HSE06 predicts that an O vacancy near the interface of SiO<sub>2</sub> on 4H-SiC, polar (0001)/(000-1) faces (depth 5.0 Å from interface 1 into amorphous SiO<sub>2</sub>, 4H-SiC Si face (0001), site bonded to 2 Si) (remark: one site in one model; one charge is only metastable; this method missed its lab check) has an E(+2/0) − E<sub>V</sub> in terms of the 4H-SiC valence band edge of -0.02 eV, a (+2/0) level below E<sub>C</sub> of 4H-SiC of 3.16 eV, an E(+2/0) − E<sub>V</sub>, with E<sub>V</sub> of amorphous SiO<sub>2</sub> of 2.34 eV, a depth of the (+2/0) defect level below the conduction band edge of amorphous SiO<sub>2</sub> of 5.13 eV, an E(+1/0) − E<sub>V</sub> in terms of the 4H-SiC valence band edge of -0.62 eV and a (+1/0) level below E<sub>C</sub> of 4H-SiC of 3.76 eV.